Computed values

## O interstitial near the m-ZrO2(001)/a-SiO2 interface, 3.6 Å into the monoclinic ZrO2 from interface 1, bonded to 1 O + 3 Zr at charge +2, bonded to 3 Zr at charge -2
TASK results
remark: one site in one model; a metastable level in HSE06; includes a wider rearrangement of the stack; the defect moves or rebonds away from this site; its depth differs with its charge; the same calculation in HSE06 missed its lab check
transition level above valence band of monoclinic ZrO2 (-1/-2): 0.37 eV